* Au5Cu6Zn (001) surface (#71), 5.9 Å thin film: vdW-DF2 (remark: doubtful) vacuum work function 5.34 eV